Simulation summary

When Ti(CH3CH(CH3)OH)(CH3CH(CH3)O)(NH) adsorbed on N/Ti-terminated TiN(100) is calculated with rev-vdW-DF2 (remark: some starts fell apart, so it may be short-lived), the shortest adsorbate-to-substrate Ti–N bond distance is 1.94 Å, the nearest-neighbor distance from adsorbate Ti to surface Ti is 2.79 Å, the shortest adsorbate-to-substrate O–Ti bond distance is 2.17 Å, the shortest adsorbate-to-substrate N–Ti bond distance is 2.07 Å, the longest carbon-carbon bond length in the adsorbate is 1.52 Å and the longest Ti–O bond in the adsorbed species is 2.19 Å.